compound & symmetry & system & theory & remark & result \\
\hline
3C-SiC & F-43m & Ti on Si's site, neutral, 1e20 defects/cm³ & PBEsol (partly with r2SCAN force constants) + T-matrix and Boltzmann transport & the same calculation in r2SCAN missed its lab check; from a small supercell, whose images affect the defect strongly & ⟨τ$_{ph}$-def⁻¹⟩ at 2 THz (IFC perturbation only) 0.16 ns⁻¹; ⟨τ$_{ph}$-def⁻¹⟩ at 3 THz (IFC perturbation only) 0.82 ns⁻¹; ⟨τ$_{ph}$-def⁻¹⟩ at 4 THz (IFC perturbation only) 2.8 ns⁻¹; ⟨τ$_{ph}$-def⁻¹⟩ at 6 THz (IFC perturbation only) 21 ns⁻¹; ⟨τ$_{ph}$-def⁻¹⟩ at 8 THz (IFC perturbation only) 78 ns⁻¹; ⟨τ$_{ph}$-def⁻¹⟩ at 12 THz (IFC perturbation only) 26 ns⁻¹ \\
bare cubic TaN(100), distorted & - & surface Ta atom (bonded to 5 N, and to F of the adsorbate; 0.5 Å below the adsorbate-free surface's top heavy atom; one of 3 alike) beside reacted ClF3 (split into Cl (on Ta) and 3 × F (on Ta)), coverage 0.65 per nm² & RPBE ΔSCF on r2SCAN+rVV10 geometries & its lab check passed, but had no case like this; the thin slab distorts; the surface is metastable, as it has a lower form; the slab is probably too thin, so it may be 0.4 eV off; other products may be lower & Ta 4f7/2 binding energy shift relative to the substrate peak 0.26 eV \\
amorphous In-Ga-Zn oxide (In:Ga:Zn = 4:2:3) & - & O atom (neighbours Ga at 1.87 Å (which has 5 O), Zn at 1.97 Å (4 O), In at 2.11 Å (6 O); 3.07 Å from the defect) at an O vacancy (charge 0; the missing O was bonded to 1 In, 1 Ga and 1 Zn; nearest metals In at 1.4 Å, Zn at 1.9 Å, Zn at 2.7 Å, Ga at 3.1 Å and In at 3.4 Å) & HSE06 ΔSCF on r2SCAN geometries & not checked against measurements; a learned potential made the glass & E$_{B}$(O 1s) − ⟨E$_{B}$(O 1s, defect-free film)⟩ -0.98 eV \\
monoclinic HfO$_{2}$ (P21/c) alloyed with Sn at 25% of the metal sites & - & no applied stress, one SQS realization with cell contents Hf$_{24}$Sn$_{8}$O$_{64}$ & r²SCAN & - & average clamped static dielectric constant 18.7; minimum principal static dielectric constant (clamped, constant strain) 14.3; intermediate principal component of the static permittivity tensor (clamped) 18.7; largest principal low-frequency dielectric constant, clamped (fixed strain) 23.0 \\
dissociative electron attachment to gas-phase TaCl$_{5}$(CO) yielding TaCl$_{4}$(CO)⁻ + Cl & - & - & r2SCAN-D4//ωB97X-D3(BJ) & not checked against measurements & thermochemical threshold at 0 K 0.71 eV \\
gas-phase dissociative ionization e⁻ + InBr3(NHMe2) → InBr2(NHMe2)⁺ + Br + 2 e⁻ & - & - & ωB97M-V//ωB97X-D3(BJ) & not checked against measurements & thermochemical threshold at 0 K 10.07 eV \\
carbon adatom on the Si-terminated (111) facet of C54-type TiSi$_{2}$ already carrying 13.2 adsorbed Si atoms per nm² & - & slab cell with a surface area of 1.36 nm² & rev-vdW-DF2 & this method missed its lab check on clean surfaces; the surface itself rearranges; the search may have missed a lower arrangement of the layer & adsorption energy relative to that on the clean surface (positive = destabilized) -0.06 eV \\
gaseous WO2Me2 & - & name: dimethyldioxotungsten & ωB97M-V//ωB97X-D3(BJ) & - & ΔE for cation relaxation from the neutral equilibrium structure -0.29 eV; ΔE$_{relax}$ (anion, neutral geometry → anion geometry) -0.48 eV \\